Computed values

K6BaI8 (space group Fm-3m) by r2SCAN+rVV10 → electron effective mass for density of states calculations 0.35 m0, conduction band effective density of states Nc at 300 K 5.2e+18 cm⁻³, spacing of the two lowest CBs 0.08 eV, hole effective mass mp* 3.2 m0, mh* (DOS) 5.7 m0, Nv at 300 K 3.4e+20 cm⁻³
tetragonal K₂RaIrO₄ (space group I4̄m2) by r²SCAN → Ir–O nearest-neighbor distance 1.91 Å, K–O nearest-neighbor distance 2.59 Å, Ra–O nearest-neighbor distance 2.90 Å